Calculated properties

alpha-quartz silica [P3₂21, trigonal], Na in an interstitial position; hybrid DFT (HSE06) (remark: a lower state may be missing; the host's gap may be too narrow; this method missed its lab check); transition level above valence band (+1/0): 7.63 eV; transition level below conduction band (+1/0): 0.18 eV
the reaction cyclo[CH(O)CH2CH2CHCHCH]* + O* → cyclo[CH(O)CH2CHCHCHCH]* + OH* on Mo(110); optB88-vdW//rev-vdW-DF2 (remark: the same calculation in rev-vdW-DF2 missed its lab check); activation barrier from the separately adsorbed reactants: 1.51 eV
bulk SiGe (F-43m) in which 1.56% of the silicon sites are occupied by boron (impurity density 3.7×10²⁰ cm⁻³), ordered alloy, periodically repeated neutral dopants, lattice constants fixed at the undoped r2SCAN values, no SOC; DFT (r2SCAN) (remark: not checked against measurements); dopant scattering potential for holes (rms matrix element times cell volume, between states 0.49 Å⁻¹ apart and 0.26 eV from the band edge): 22 eV Å³
Hf(OH)₃-NH₂ + HF/H₃O⁺ reaction (aq, Hf–N cleavage, cluster model of oxidized Hf nitride surface), route starting with metal binding of the new group, in 1 M pre-associated etchant with 3 extra explicit solvent waters; ωB97M-V/C-PCM//B3LYP-D4 (remark: this method missed its lab check; the metal has fewer neighbors than in many solids, so may react far more easily than its film; the metal may hold too few waters; ωB97M-V's barriers on metals are below measured ones); Gibbs energy barrier at 25 °C (largest rise from the reactants or any minimum reached first): 77.2 kJ/mol; log10 of the Eyring rate per bond in s⁻¹ (25 °C, 1 mol/L of preassociated etchant): -0.7